Simulation summary

WC gives a Ni2W(110) slab [Immm, #71] (8.5 Å slab) a work function of 4.9 eV.
PBEsol gives a CuNiSc(110) slab [I4mm, #107] (9.0 Å slab) a work function of 3.8 eV.
PBEsol predicts that a CrAsSe(001) slab [P2_13, #198] (6.0 Å slab) has a work function of 4.7 eV.
r2SCAN predicts that a Ga3CuBa(100) slab [I4mm, #107] (8.8 Å slab) has a work function of 3.4 eV.
HSE06 predicts that an InRuZr(010) slab [Cmcm, #63] (11.8 Å slab) has a work function of 3.9 eV.
HSE06 gives the (001) surface of Ti5Ru6Sb [Immm] (13.0 Å film) a work function of 4.7 eV.
optB88-vdW gives a SnAuAs(11-20) slab [P3m1, #156] (7.8 Å slab) a work function of 4.8 eV.
HSE06 gives an Al5Ni3Ru2(100) slab [Cmmm, #65] (4.1 Å slab) a work function of 4.7 eV.
r2SCAN gives a RhScSi3(100) slab [Cmmm, #65] (5.9 Å slab) a work function of 4.6 eV.
r2SCAN predicts that an AlAgCo2(11-20) slab [P-6m2, #187] (4.0 Å slab) has a work function of 4.4 eV.
HSE03 predicts that a thin film exposing the (11-20) face of AgBa2Si (≈9-Å-thick layer with the outermost Ag substituted by Au, indices in the ordered crystal's lattice basis) has a work function of 2.5 eV.
HISS gives a (10-10) film of MgPdGa (about 8 Å thick (on the ordered crystal's own axes), with In for the outermost Ga) (remark: doubtful) a work function of 4.3 eV.